Formula & Space group & observed & Method & ΔH$_f$ [eV atom⁻¹] \\
\hline
triclinic Na$_2$ZnSiSe$_3$S & P1 & - & r2SCAN+rVV10 & -0.98 \\
tetragonal Mg$_6$AsPN$_2$ & I$\bar{4}$2m & - & r2SCAN+rVV10 & -0.92 \\
orthorhombic Fe$_{10}$Pd$_{17}$Al$_3$ & Cmmm & - & r2SCAN & -0.31 \\
tetragonal LiAlGeTe$_4$ & I$\bar{4}$ & - & r2SCAN & -0.49 \\
NdTe2 & P4/nmm & - & r2SCAN+rVV10 & -1.49 \\
monoclinic FeB$_2$ & P2$_1$/m & - & r2SCAN & -0.13 \\
monoclinic NaBiSiO$_5$ & C2/c & - & r2SCAN & -1.92 \\
monoclinic NiSn & C2/m & NiSn (phase not stated): formation enthalpy = -62.7 kJ/mol (298 K) & r2SCAN & -0.19 \\
MgS & P63/mmc & MgS (Fm-3m): formation enthalpy = -351.6 kJ/mol, or -1.822 eV/atom (298 K) & HSE06 & -1.55 \\
tetragonal Hg$_3$Zn$_3$Se$_4$S$_2$ & P$\bar{4}$m2 & - & r2SCAN+rVV10 & -0.54 \\
triclinic TlCu$_{12}$In$_6$Al$_5$S$_{24}$ & P1 & - & r2SCANh & -0.79 \\
hexagonal HgTa$_2$PS$_2$ & P$\bar{6}$m2 & - & r2SCAN & -0.93 \\